hydroxylated (0001) surface of α-Al2O3 with a bridging OH coverage of 15.3 per nm², ordered monolayer of the aminosilane C10H17NSi (O-H* + R-SiMe2(NMe2) → O-SiMe2R* + HNMe2, R = phenyl), grafting density 3.41 molecules/nm², 2 per simulation cell by BEEF-vdW on rev-vdW-DF2 geometries (remark: this kind of calculation missed its lab check; such changes were mostly too negative; includes a rearrangement of the surface) => vacuum level shift ΔE_vac on coating, excluding band bending 1.09 eV
bare monoclinic WO3(001) substrate, ordered monolayer of the carboxylic acid C12H24O2 (R-COOH → RCOO* + H*, R = undecyl, H* on a surface anion), grafting density 1.84 molecules/nm², 1 per simulation cell by BEEF-vdW on rev-vdW-DF2 geometries (remark: this kind of calculation missed its lab check; such changes were mostly too negative; protons moved, so the layer isn't quite the equation's product) => vacuum level shift ΔE_vac on coating, excluding band bending -1.28 eV
pristine (110) facet of Mo, ordered monolayer of the amine C6H7N (R-NH2 → RNH2*, R = phenyl), grafting density 4.77 molecules/nm², 2 per simulation cell by optB88-vdW on rev-vdW-DF2 geometries (remark: this kind of calculation missed its lab check; such changes were mostly too negative; noisy by about 0.05 eV) => work function shift ΔΦ on coating -2.20 eV
pristine (110) facet of W, ordered monolayer of the amine C8H19N (R-NH2 → RNH2*, R = octyl), grafting density 4.04 molecules/nm², 2 per simulation cell by optB88-vdW on rev-vdW-DF2 geometries (remark: this kind of calculation missed its lab check; such changes were mostly too negative; noisy by about 0.05 eV) => work function shift ΔΦ on coating -2.72 eV
clean anatase TiO2(101) surface, ordered monolayer of the thiol C12H10S (R-SH → RS* + H*, R = biphenyl-4-yl, H* on a surface anion), grafting density 3.45 molecules/nm², 2 per simulation cell by optB88-vdW on rev-vdW-DF2 geometries (remark: this kind of calculation missed its lab check; such changes were mostly too negative; protons moved, so the layer isn't quite the equation's product) => vacuum level shift ΔE_vac on coating, excluding band bending -0.92 eV
(111)-oriented silicon passivated with one hydrogen atom on each topmost atom, ordered monolayer of the alkene C14H28 (Si-H* + R-CH=CH2 → Si-CH2CH2R*, R = dodecyl), grafting density 3.13 molecules/nm², 2 per simulation cell by r2SCAN+rVV10 on rev-vdW-DF2 geometries (remark: this kind of calculation missed its lab check; such changes were mostly too negative) => vacuum level shift ΔE_vac on coating, excluding band bending -0.67 eV
bare Cu(111), ordered monolayer of the phosphonic acid C6H7O3P (R-PO(OH)2 → RPO3H* + ½ H2, R = phenyl), 4.55 molecules per nm², 2 per cell by r2SCAN+rVV10 on rev-vdW-DF2 geometries (remark: this kind of calculation missed its lab check; such changes were mostly too negative) => work function shift ΔΦ on coating -1.25 eV
bare Cu2O(111), ordered monolayer of the carboxylic acid C7H5F9O2 (R-COOH → RCOO* + H*, R = 1H,1H,2H,2H-perfluorohexyl, H* on a surface anion), 1.61 molecules per nm², 1 per cell by rev-vdW-DF2 (remark: this kind of calculation missed its lab check; such changes were mostly too negative; a non-stoichiometric surface may be more stable; includes a rearrangement of the surface) => vacuum level shift ΔE_vac on coating, excluding band bending -0.57 eV